Simulation summary

* RbPb2PBr2 in P-6m2, Se substituting for Br, 12.5% Se: DFT-HSE06 calculated electronic gap between occupied and empty levels 0.000 eV
* Ga5BAs6 in Pmm2, neutral As vacancy (site 1 of 4), 24-atom cell: DFT-PBEsol calculated electronic gap between occupied and empty levels 0.000 eV
* InGa3Te2Se2 in P3m1, Sb substituting for Te (next to 3 In), 1 in 8: PBE+rVV10L (remark: doubtful: the moment doesn't fit the electron count, so bands are partly filled on this k-mesh) calculated electronic gap between occupied and empty levels 0.000 eV
* rhombohedral InBNP in No. 160: DFT-PBE calculated electronic gap between occupied and empty levels 0.000 eV
* trigonal GaIn₂P₂As in No. 156, Te on the P site (next to 3 Ga and 1 In), with 12.5% tellurium: DFT-r2SCAN calculated electronic gap between occupied and empty levels 0.000 eV
* monoclinic AlNiF₅ in No. 12: DFT-r2SCAN calculated electronic gap between occupied and empty levels 3.212 eV
* SiGe in P21, neutral Si vacancy (site 7 of 8), 32-atom cell: GFN1-xTB (tight binding) calculated electronic gap between occupied and empty levels 0.000 eV
* trigonal ZnCuYP₂ in No. 156: DFT (LDA) calculated electronic gap between occupied and empty levels 0.000 eV
* orthorhombic NbTaP₂ in No. 44, Hf on the Nb site, 20% Hf doping, -2% biaxial strain in the (001) plane ({001} in the parent tetragonal cell): DFT-PBE calculated electronic gap between occupied and empty levels 0.000 eV
* CuH in P63mc, neutral H interstitial, 48-atom cell: DFT (LDA) calculated electronic gap between occupied and empty levels 0.000 eV
* trigonal Al₂Ga₄N₃P₃ in No. 156: RPBE calculated electronic gap between occupied and empty levels 0.000 eV
* monoclinic Li₂SiMoTe₆ in No. 8, I on the Te site (site 2 of 5), 1 out of 18: DFT (LDA) calculated electronic gap between occupied and empty levels 0.000 eV